vacancy-ordered double perovskite K2TiCl6 (Fm-3m), +1.6% uniaxial strain along [110] by DFT (PBEsol) (remark: doubtful) => harmonic average of the effective mass of holes over crystal directions 1.386 m0
Sn4S2SeTe (#6) by rev-vdW-DF2 => harmonic average of the effective mass of holes over crystal directions 0.604 m0
RbAlO2 (Fd-3m), on the lattice of KAlO2 by DFT (PBE) (remark: doubtful) => harmonic average of the effective mass of holes over crystal directions 1.730 m0
Pb4Sb2S5Te2 (#166), -1.6% [1-100] uniaxial strain by r²SCAN+rVV10 => harmonic average of the effective mass of holes over crystal directions 0.135 m0, total energy per atom referenced to zero strain 1.489 meV/atom, uniaxial stress (+ tensile, − compressive) -1.051 GPa
Sr2CuTeO6 (I4/m) by DFT (PBEsol) (remark: doubtful: the gap is so narrow that the bands may be inverted) => harmonic average of the effective mass of holes over crystal directions 1.217 m0
ScInZn3O6 (#160) by r²SCAN+D3(BJ) => harmonic average of the effective mass of holes over crystal directions 1.134 m0
sinoite (Si2N2O), (001) in-plane biaxial strain of -0.5% by revPBE+D3(BJ) (remark: doubtful) => harmonic average of the effective mass of holes over crystal directions 1.772 m0
Ti2LaNaO6 (#123) by WC (remark: doubtful) => harmonic average of the effective mass of holes over crystal directions 1.229 m0
Ti2BiKO6 (#225) by PBE+SOC (remark: doubtful) => harmonic average of the effective mass of holes over crystal directions 1.512 m0
SnSeS (P3m1) by r2SCAN meta-GGA => harmonic average of the effective mass of holes over crystal directions 0.934 m0
InSc2Y3N6 (#156), +1% biaxial strain parallel to (0001), zero out-of-plane strain by DFT (PBE) => harmonic average of the effective mass of holes over crystal directions 0.596 m0, total energy per atom referenced to zero strain 3.308 meV/atom, average in-plane stress (tensile positive) 4.077 GPa
ScLuAl2O6 (P21/c) by rVV10 => harmonic average of the effective mass of holes over crystal directions 1.242 m0